Computed values

* amorphous Y2Si2O7, reaction Si-O + HF → Si-F + H-O of one molecule with one Si-O bond, at one 1.64 Å bond picked as typical, with the attacked Si bonded to 4 O, and the leaving O to 2 Si at an angle of 134° to the bond: r²SCAN+rVV10 (remark: a learned potential made the glass; other bonds change too) zero-point energy correction to the pre-reaction complex energy (relative to the free gas and the empty glass) 0.06 eV